Compound & System & Method & Remark & Isotropic hyperfine coupling constant a$_{iso}$ for ¹¹⁵In [MHz] & Axial component of the ¹¹⁵In hyperfine tensor, (A∥ − a$_{iso}$)/2 [MHz] \\
\hline
cubic In$_2$O$_3$ & gold dopant on an indium site ($\mathrm{Au_{In}}$), charge +1, spin 1/2, on the In site with 6 O at a mean 2.18 Å, about Ci symmetry, nucleus: In with 6 O at 2.11 to 2.23 Å, 3.84 Å from the atom with the most spin, mean of 2 alike & PBEsol on HSE06 geometries & this charge is never the stable one; the isotropic part lacks core polarization & -4.01 & 0.70 \\